DFT results

crystal  system  method  remark  result
hydroxylated monoclinic HfO2(-111), with 2.3 terminal OH and 2.3 bridging OH per nm²  (cyclopentadienyl)tris(dimethylamido)hafnium adsorbed, 1.31 nm² cell, gas at 10 Pa  transition-state theory on ωB97M-V//r2SCAN+rVV10  not checked against measurements  log10 of the equilibrium fractional coverage by the intact molecule, ignoring reactions (250 °C) -3.8
clean TiN (100) facet  reaction MoO2Cl2 → MoO2Cl* + Cl* at a full inhibitor layer of 1-octanethiol (bound by OctSH → C8H17S* + ½ H2; 5.6 per nm²), supercell area of 1.78 nm²  rev-vdW-DF2//r2SCAN+rVV10  not checked against measurements; other bonds change too  reaction energy (from the separated reactants to the adsorbed products) -0.49 eV
amorphous SiO2 after drying, with exposed, strained Si and a free OH coverage of 1.4 per nm²  reaction O-H* + RuCp2 → O-Ru(C5H5)* + CpH (RuCp2 = bis(cyclopentadienyl)ruthenium), supercell area of 1.45 nm²  optB88-vdW//r2SCAN+rVV10  not checked against measurements; one patch of a glass that a learned potential made; the slab has a lower form  reaction energy (from the separated reactants to the adsorbed products) 0.09 eV; reaction energy (from the separated reactants to the separated products) 1.65 eV; desorption energy of the gaseous product 1.56 eV
clean (110) surface of tungsten  reaction [C2H5O]* + HfI4 → I* + [C2H5O]HfI3 at a full inhibitor layer of ethanol (bound by EtOH → C2H5O* + ½ H2; 6.7 per nm²), less one molecule per cell,, 1.48 nm² surface unit cell, gas-phase pressure of 10 Pa  transition-state theory on r2SCAN+rVV10  not checked against measurements; from a constrained structure, not a true saddle; the reference layer relaxed to a lower form; the top may be a constrained point on the way into the layer; with estimated vibrations  log10 of the prefactor of the reaction from the adsorbed state in s⁻¹ (250 °C) 12.1; log10 of the rate constant of the reaction from the adsorbed state in s⁻¹ (250 °C) -3.4